Computed values

* Sc2Nb3V2Mn8 (I-4): r2SCAN net magnetization 0.0 μ_B/atom